DFT results

## tetragonal CoNb4Si [P4/mcc], (101) surface, 7.7 Å film
PBEsol results
E_surf: 2.7 J/m^2

## ferroelectric sodium nitrite, (010) surface, 10.8 Å film
HSE06@PBE results
electron affinity χ: 3.7 eV

## CuPd2PAs [Pmm2]
PBE results
V/N: 18 Å3/atom

## HfTaC2 [R-3m]
PET-OMAD-S (machine-learned potential) results
formation energy: -0.9 eV per atom

## trigonal SnTiS2Te2 [P3m1], neutral sulfur vacancy defect (Vac_S) (next to 3 Ti), 24-atom cell, from the pure elements
PBE+D3(BJ) results
E_form: 3.6 eV

## CuAu-ordered Ga2PAs [P-4m2], silicon dopant on a phosphorus site (Si_P), 1 in 8
PBEsol results
cell length a: 3.930 Å
lattice constant c: 5.557 Å
mean dopant-site bond length (CN = 4): 2.379 Å
atomic volume change ΔΩ/Ω0: 0.549 %

## SnGeSb4Te6Se2, nanosheet
PBEsol results
formation energy: -0.1 eV per atom

## orthorhombic Ga2In3P3As2 [Imm2], neutral indium vacancy defect (Vac_In) (site 2 of 3), 30-atom cell, from the pure elements
r2SCAN results
E_form: 4.2 eV